When V-doped polar orthorhombic (Pca2_1) Hf0.5Zr0.5O2 with V on 12.5% of the cation sites and compensating vacancies on 3.12% of the cation sites (stress-free, one quasi-random Zr14Hf13V4O64 cell, lowest unconstrained path found for polarization reversal in 32 formula units) is calculated with r²SCAN+rVV10, the average volume per cation in the transition-state structure is 33.47 Å^3 and the theoretical bandgap energy (at the transition state) is 1.8 eV.

We ran RPBE//rev-vdW-DF2 on the reaction AlH2(Me-amd)* → AlH(Me-amd)* + H* on Ru(0001) (Me-amd: N,N'-dimethylacetamidinate) and found that its activation barrier relative to the adsorbed reactant is 0.05 eV and its transition-state energy relative to the gas-phase reactant is -2.58 eV.